First-principles data

Crystal	System	Theory	Remark	⁷¹Ga QCC (C_Q) [MHz]	EFG tensor asymmetry
low-density a-InGaZnO4 model with ρ = 5.24 g·cm⁻³	Ga atom (neighbours O at 1.81, 1.84 and 1.87 Å; H at 1.62 Å; nearest metal Zn at 3.13 Å; 1.6 Å from the defect) at an O vacancy holding one H (charge +1; as H on metal; the missing O was bonded to 1 In, 1 Ga and 1 Zn; nearest metals Ga at 1.6 Å, Zn at 2.1 Å, In at 2.5 Å, Zn at 3.0 Å and In at 3.6 Å)	r2SCAN meta-GGA	such values missed their lab check; a learned potential made the glass; the sign means little, as η is near 1	12.6	0.99